First-principles data

Calculations on the (01$\bar{1}$8) surface of rhombohedral Y$_{2}$Hf$_{2}$N$_{3}$ (#166) with r2SCAN yield a work function Φ of 2.67 eV.
With PBEsol+DMFT at 600 K with a fixed double counting, we obtain for tetragonal NiPt$_{8}$ (#139) a magnetic-ion character at the poorer band edge in DMFT, set to 0 if gapless or if a wide band determines the gap of 0.00 %.